Q: What does DFT (PBEsol) give for a neutral Si vacancy (site 1 of 2) in HfZrSi2O8 (I-4m2) (36-atom cell)?
A: The mean outward shift of the defect site's first shell of neighbours is 0.048 Å and the largest shift of a host atom is 0.082 Å.

Task: estimate the DFT (PBEsol) result for a neutral vacant Sn site in GeSiCSn (P3m1, #156) (36 atoms per supercell).
Answer: mean outward shift of the defect site's first shell of neighbours 0.328 Å and largest shift of a host atom 0.458 Å

Task: estimate the DFT (PBEsol) result for a neutral vacant In site (site 2 of 4) in In4Ga3As7 (Cm, #8) (42 atoms per supercell).
Answer: mean outward shift of the defect site's first shell of neighbours -0.440 Å and largest shift of a host atom 0.489 Å

Q: What does DFT (PBE) give for a neutral vacant Au site in NaAu2 (I41/amd, #141) (24-atom supercell at -0.5% (001) epitaxial strain)?
A: The mean outward shift of the defect site's first shell of neighbours is -0.018 Å and the largest shift of a host atom is 0.109 Å.

Q: What does DFT (PBE) give for a neutral vacant O site (site 3 of 5) in B-type Y2O3 (30 atoms per supercell)?
A: The mean outward shift of the defect site's first shell of neighbours is 0.056 Å and the largest shift of a host atom is 0.082 Å.

Task: estimate the DFT (PBE) result for a neutral Pt vacancy (next to 2 Ge, 4 Pd and 4 Si) in Pd2Pt2GeSi3 (Pm) (32-atom cell).
Answer: mean outward shift of the defect site's first shell of neighbours -0.095 Å and largest shift of a host atom 0.207 Å

Q: What does DFT (PBEsol) give for a neutral Al vacancy in AlP (I-4m2) (under -2% of biaxial strain in the (001) plane, 32-atom cell)?
A: The mean outward shift of the defect site's first shell of neighbours is -0.258 Å and the largest shift of a host atom is 0.336 Å.

Task: estimate the DFT (PBE) result for a neutral vacant O site in cubic SrTiO3 (40 atoms per supercell).
Answer: mean outward shift of the defect site's first shell of neighbours 0.082 Å and largest shift of a host atom 0.108 Å

Q: What does DFT (PBE) give for a neutral vacant Ta site (6-fold site) in HfTa2NbC3 (R3m, #160) (28 atoms per supercell)?
A: The mean outward shift of the defect site's first shell of neighbours is 0.063 Å and the largest shift of a host atom is 0.094 Å.

Q: What does DFT (PBEsol) give for a neutral vacant O site (next to 3 Al and 1 Zn) in ordered Zn0.5Cd0.5Ga0.5Al1.5O4 (R3m, #160) (28 atoms per supercell)?
A: The mean outward shift of the defect site's first shell of neighbours is -0.060 Å and the largest shift of a host atom is 0.345 Å.

Task: estimate the r2SCAN meta-GGA result for a neutral Ga-on-Sb antisite (site 2 of 2) in In2Ga4P3Sb3 (Pmm2) (24-atom cell).
Answer: mean outward shift of the defect site's first shell of neighbours -0.157 Å and largest shift of a host atom 0.221 Å

Q: What does r2SCAN meta-GGA give for a neutral Rh vacancy in RhPt (R-3m) (32-atom cell)?
A: The mean outward shift of the defect site's first shell of neighbours is -0.027 Å and the largest shift of a host atom is 0.070 Å.

Q: What does DFT (PBEsol) give for a neutral vacant Ga site (site 2 of 2) in ordered In0.2Ga0.4Al0.4As (Cm, #8) (30 atoms per supercell)?
A: The mean outward shift of the defect site's first shell of neighbours is -0.245 Å and the largest shift of a host atom is 0.279 Å.

Task: estimate the DFT (PBE) result for a neutral vacant Ti site in TiWC (P3m1, #156) (27 atoms per supercell).
Answer: mean outward shift of the defect site's first shell of neighbours 0.070 Å and largest shift of a host atom 0.075 Å

Q: What does DFT (PBE) give for a neutral vacant Li site in Li2MgMn3O8 (R-3m, #166) (56 atoms per supercell)?
A: The mean outward shift of the defect site's first shell of neighbours is 0.032 Å and the largest shift of a host atom is 0.072 Å.

Q: What does DFT (PBE) give for a neutral vacant O site in α-quartz GeO2 (P3121, #152) (27 atoms per supercell)?
A: The mean outward shift of the defect site's first shell of neighbours is -0.277 Å and the largest shift of a host atom is 0.359 Å.